Simulation summary

## Cs3AsF6 (Fm-3m, cubic)
SCAN+rVV10 results
ΔHf: -2.71 eV per atom

## Li2AuTaSe2S2 (Fmm2), on the lattice of Li2AgTaSe2S2
HSE results
calculated band gap: 1.28 eV

## SrTlO3 (Pm-3m, cubic), fixed BaTlO3 cell
optB88-vdW results
density of states N(E) averaged over approximately EF ± 0.2 eV: 0.718 states/eV per atom

## C2Cl4N3P (Cmcm), +1% biaxial strain in the (001) plane, other dimensions held
SCAN+rVV10 results
remark: doubtful
conduction-band effective mass: 5.24 m0

## δ-Al3Ni2 (P-3m1, trigonal)
r²SCAN results
cell volume per atom: 13.5 A^3/atom

## Nb2V3Fe (R-3m, rhombohedral)
SevenNet-0 (machine-learned potential) results
minimum optical phonon frequency ω_min at the Γ point (imaginary modes negative): 91.13 cm-1

## Mn2SeTe (Pmmn)
SevenNet-l3i5 (machine-learned potential) results
remark: not the ground state; without LO-TO splitting
highest Γ-point phonon frequency: 181 cm-1

## InMnAu2 (Fm-3m)
SevenNet-l3i5 (machine-learned potential) results
ΔHf: -0.12 eV per atom